Computed values

(010) WTiO4 surface [Cmmm, No. 65], 3.5 Å film
functional: LDA
density of states N(E) averaged over approximately E_F ± 0.2 eV: 0.785 states/eV per atom